Calculated properties

O hopping along Si⁴⁺-SiH2(for O)-Si⁴⁺ in amorphous SiO2, model C (across 46: Si-O-Si 162°) was studied in PET-MAD (a learned potential), where its form. energy w.r.t. the atom in c-Si equals -2.35 eV and its total-energy change for the migration step equals 1.32 eV.
Si hopping along Si⁰-Si³⁺-O at a Si(001)/SiO2 interface, model A (entry 5: Si-Si 2.33 Å, Si-O-Si 131°) was studied in PET-MAD (a learned potential), where its form. energy w.r.t. the atom in c-Si equals 3.60 eV and its total-energy change for the migration step equals 1.04 eV.
Si hopping along Si³⁺-C(for Si³⁺)-O at a Si(001)/SiO2 interface, model B (entry 50: Si-Si 2.26 Å, Si-O-Si 151°) at +1.0% strain was studied in PET-MAD (a learned potential), where its form. energy w.r.t. the atom in c-Si equals 0.0281 eV and its total-energy change for the migration step equals 0.638 eV.
Within PET-MAD (a learned potential), Pb hopping along Si⁰-Sn(for Si²⁺)-O at a rough Si(001)/SiO2 interface (entry 7: Si-Si 2.40 Å, Si-O-Si 132°) at +3.0% strain is found to have a form. energy w.r.t. the atom in c-Si of 0.865 eV and a total-energy change for the migration step of -1.41 eV.
the oxygen hop across the O-Si⁴⁺-O unit at site 50 (Si-O-Si bridges of 129° and 134°) in model B of amorphous SiO2 at an applied strain of -2.1% was studied in HSE, where its form. energy w.r.t. the atom in c-Si equals 4.31 eV and its migration barrier equals 2.12 eV.
the H diffusion hop along the As_O–Si⁴⁺–(CH2)_O path in a-SiO2 (model E, around site 31, ∠Si–O–Si = 120° and 120°) was studied in HSE, where its form. energy w.r.t. the atom in c-Si equals -2.55 eV and its migration barrier equals 2.68 eV.
Ne diffusing by the O-Si⁴⁺-O route at the (111)-oriented Si/SiO2 boundary with -1.5% applied strain (structure E, around site 1, 121° and 128° Si-O-Si bridges) was studied in PET-MAD (a learned potential), where its form. energy w.r.t. the atom in c-Si equals -2.41 eV and its migration barrier equals 0.589 eV.
Within PET-MAD (a learned potential), Si hopping along Si⁰-Hf(for Si³⁺)-O at a Si(110)/SiO2 interface, model A (entry 8: Si-Si 2.34 Å, Si-O-Si 134°) is found to have a form. energy w.r.t. the atom in c-Si of 2.58 eV and a total-energy change for the migration step of 0.567 eV.
Within HSE06 (VASP, on a learned potential's structure), P hopping along Si⁰-Ge(for Si³⁺)-O at a Si(110)/SiO2 interface, model C (entry 40: Si-Si 2.34 Å, Si-O-Si 140°) is found to have a form. energy w.r.t. the atom in c-Si of 2.71 eV and a total-energy change for the migration step of 0.0325 eV.
Within PET-MAD (a learned potential), C migration along the NH–Si⁴⁺–O path (NH replacing O) at the Si(110)/SiO2 interface under -9.0% strain (model A, around site 8, Si–O–Si angles of 129° and 153°) is found to have a form. energy w.r.t. the atom in c-Si of 3.43 eV and a total-energy change for the migration step of -0.161 eV.
Within PET-MAD (a learned potential), Sb moving between two O atoms bonded to the same Si⁴⁺ at the Si(111)/SiO2 interface (model A, around site 7, with Si–O–Si angles of 131° and 127°) is found to have a form. energy w.r.t. the atom in c-Si of 4.12 eV and a total-energy change for the migration step of 0.939 eV.
C hopping along Si¹⁺-O-Si²⁺ at a Si(110)/SiO2 interface, model A (across 10: Si-O-Si 139°) at -0.1% strain was studied in PET-MAD (a learned potential), where its form. energy w.r.t. the atom in c-Si equals 2.75 eV and its migration barrier equals 0.486 eV.
Within HSE, Ge hopping along Si¹⁺-Sn(for Si²⁺)-O at a Si(110)/SiO2 interface, model D (entry 71: Si-Si 2.49 Å, Si-O-Si 163°) at +2.0% strain is found to have a form. energy w.r.t. the atom in c-Si of 2.86 eV and a total-energy change for the migration step of -1.32 eV.
Within PET-MAD (a learned potential), the H diffusion hop along the P_O–Si⁴⁺–O path in a-SiO2 (model E, around site 120, ∠Si–O–Si = 150° and 153°) is found to have a form. energy w.r.t. the atom in c-Si of -2.89 eV and a migration barrier of 1.96 eV.
arsenic hopping from O-site NH via Si⁴⁺ to O, around site 24 (Si-O-Si angles 145° and 134°) in model D of the Si(111)/SiO2 interface was studied in PET-MAD (a learned potential), where its form. energy w.r.t. the atom in c-Si equals 3.84 eV and its total-energy change for the migration step equals 1.48 eV.
Within HSE, P hopping along O-Si⁴⁺-O at a Si(110)/SiO2 interface, model C (around 5: Si-O-Si 129° and 154°) at +2.4% strain is found to have a form. energy w.r.t. the atom in c-Si of 2.94 eV and a total-energy change for the migration step of -0.507 eV.
Ga hopping along Si⁴⁺-O-Si⁴⁺ in amorphous SiO2 with an oxygen vacancy (across 47: Si-O-Si 167°) was studied in HSE06 (CP2K, on relaxed structures), where its form. energy w.r.t. the atom in c-Si equals 3.12 eV and its total-energy change for the migration step equals -0.473 eV.
the As jump along the O-Si⁴⁺-O unit around site 18 (Si-O-Si bond angles of 138° and 131°) in model D of the Si(111)-SiO2 interface was studied in HSE, where its form. energy w.r.t. the atom in c-Si equals 3.68 eV and its total-energy change for the migration step equals 0.974 eV.
Within PET-MAD (a learned potential), Al moving between two O atoms bonded to the same Si⁴⁺ at the Si(111)/SiO2 interface (model A, around site 7, with Si–O–Si angles of 131° and 127°) is found to have a form. energy w.r.t. the atom in c-Si of 1.79 eV and a total-energy change for the migration step of -0.0411 eV.
Within PET-MAD (a learned potential), Pt migration along O-Si⁴⁺-O in a-SiO2 (model F, site 16, Si-O-Si angles 117° and 141°) is found to have a form. energy w.r.t. the atom in c-Si of 5.41 eV and a total-energy change for the migration step of -0.879 eV.
Pb hop along O–Ge–O (Ge for Si⁴⁺, Si(110)/SiO2 interface, model D, around site 32, θ(Si–O–Si) = 158°, 128°) was studied in HSE06 (VASP, on relaxed structures, arrangements: 3, test path: True), where its form. energy w.r.t. the atom in c-Si equals 1.48 eV and its migration barrier equals 0.221 eV.
Si hopping along Si⁰-Ge(for Si²⁺)-O at a Si(001)/SiO2 interface, model A (entry 30: Si-Si 2.39 Å, Si-O-Si 141°) was studied in PET-MAD (a learned potential), where its form. energy w.r.t. the atom in c-Si equals 4.05 eV and its total-energy change for the migration step equals -2.28 eV.
a-SiO2 model D with Na hopping by the O-Si(IV)-O route around site 18 (Si-O-Si = 116° and 148°) was studied in r2SCAN (CP2K, relaxed), where its form. energy w.r.t. the atom in c-Si equals -2.26 eV and its total-energy change for the migration step equals 0.489 eV.
Within PET-MAD (a learned potential), B hopping along Si²⁺-O-Ge(for Si³⁺) at a Si(001)/SiO2 interface, model B (across 19: Si-O-Si 148°) at -1.2% strain is found to have a form. energy w.r.t. the atom in c-Si of 2.35 eV and a total-energy change for the migration step of -0.278 eV.
S hopping along Si⁴⁺-O-S(for Si⁴⁺) in amorphous SiO2, model A (across 31: Si-O-Si 142°) was studied in r2SCAN (VASP, relaxed), where its form. energy w.r.t. the atom in c-Si equals 1.43 eV and its total-energy change for the migration step equals -1.35 eV.
Within PET-MAD (a learned potential), Si hopping along O-Sn(for Si⁴⁺)-O at a rough Si(001)/SiO2 interface (around 25: Si-O-Si 146° and 135°) is found to have a form. energy w.r.t. the atom in c-Si of 2.68 eV and a total-energy change for the migration step of -1.28 eV.
Within HSE, germanium diffusing by the Si(0)-Si(III)-O route at the boundary between (110)-oriented silicon and SiO2 (model D, entry 12, 2.36 Å Si-Si bond, 127° Si-O-Si angle) is found to have a form. energy w.r.t. the atom in c-Si of 2.16 eV, a total-energy change for the migration step of 3.84 eV and a migration barrier of 3.93 eV.
the O jump across site 46 (Si-O-Si bond angle of 162°) along Ge(on Si⁴⁺ site)-BH(on O site)-Si⁴⁺ in model C of amorphous SiO2 strained by +2.0% was studied in PET-MAD (a learned potential), where its form. energy w.r.t. the atom in c-Si equals 0.455 eV and its total-energy change for the migration step equals -1.72 eV.
Si hopping along Si⁰-Pb(for Si¹⁺)-O at a Si(110)/SiO2 interface, model A (entry 28: Si-Si 2.37 Å, Si-O-Si 143°) at -0.1% strain was studied in PET-MAD (a learned potential), where its form. energy w.r.t. the atom in c-Si equals 0.657 eV and its total-energy change for the migration step equals 1.49 eV.
Within PET-MAD (a learned potential), the C migration step via Si(+1)–O–Ge (Ge occupying the Si(+4) position) at crossing 28 (150° Si–O–Si angle) of the -0.1%-strained model A Si(110)–SiO2 boundary is found to have a form. energy w.r.t. the atom in c-Si of 2.98 eV and a total-energy change for the migration step of -0.437 eV.
Within PET-MAD (a learned potential), Si diffusion at the SiO2/Si(001) interface via the CH2–Si⁴⁺–SiH2 path with both end groups replacing O (model A, around 19, ∠Si–O–Si = 144° and 155°) is found to have a form. energy w.r.t. the atom in c-Si of 2.98 eV and a total-energy change for the migration step of -0.201 eV.
B hopping along Si³⁺-O-Si⁴⁺ at a Si(001)/SiO2 interface, model B (across 2: Si-O-Si 125°) was studied in PET-MAD (a learned potential), where its form. energy w.r.t. the atom in c-Si equals 1.23 eV and its total-energy change for the migration step equals -0.360 eV.